Simulation summary

At the r2SCAN level, Lu₄O₅ [#9] shows a crystal density of 9.28 g/cm³, an energy relative to competing phases of 63 meV per atom and a cohesive energy (E_coh) of 7.01 eV/atom.
According to r2SCAN, HfMnSb [#216] has a crystal density of 9.63 g/cm³, an energy relative to competing phases of 244 meV per atom, a cohesive energy (E_coh) of 4.22 eV/atom and a density of states at the Fermi level of 1.14 per eV per atom.
At the r2SCAN level, Zr2WN4 [Cm] shows a crystal density of 8.00 g/cm³ and a cohesive energy (E_coh) of 6.80 eV/atom.
At the r2SCAN level, HfAl₃Si [#119] shows a crystal density of 5.67 g/cm³, an energy relative to competing phases of 37 meV per atom, a cohesive energy (E_coh) of 4.68 eV/atom and a density of states at the Fermi level of 0.27 per eV per atom.
According to r2SCAN, Ni12Al11Si [P4/mmm] has a crystal density of 6.11 g/cm³, an energy relative to competing phases of 2 meV per atom, a cohesive energy (E_coh) of 4.83 eV/atom and a density of states at the Fermi level of 0.35 per eV per atom.
According to r2SCAN, Tb₂Fe₂Si₂C [#12] has a crystal density of 7.50 g/cm³, an energy relative to competing phases of -43 meV per atom and a density of states at the Fermi level of 0.33 per eV per atom.
At the r2SCAN level, PtAu2MoO6 [Pbcm] shows a crystal density of 8.79 g/cm³, an energy relative to competing phases of 79 meV per atom and a cohesive energy (E_coh) of 4.48 eV/atom.
At the r2SCAN level, Na₉Ni₇Al₁₂O₃₆ [#12] shows a crystal density of 3.82 g/cm³, an energy relative to competing phases of 50 meV per atom and a cohesive energy (E_coh) of 5.18 eV/atom.
According to r2SCAN, MgPtSn₂ [#139] has a crystal density of 8.03 g/cm³, an energy relative to competing phases of 255 meV per atom, a cohesive energy (E_coh) of 3.77 eV/atom and a density of states at the Fermi level of 0.42 per eV per atom.
At the PBEsol level, MoPt2-type CrNi₂ [#71] shows a crystal density of 8.90 g/cm³, an energy relative to competing phases of -22 meV per atom and a density of states at the Fermi level of 1.02 per eV per atom.
At the r2SCAN level, TiIrO₄ [#7] shows a crystal density of 7.94 g/cm³, an energy relative to competing phases of 63 meV per atom and a cohesive energy (E_coh) of 5.94 eV/atom.
At the r2SCAN level, SrRh₂Ge₄ [#6] shows a crystal density of 6.81 g/cm³, an energy relative to competing phases of 29 meV per atom, a cohesive energy (E_coh) of 4.61 eV/atom and a density of states at the Fermi level of 0.21 per eV per atom.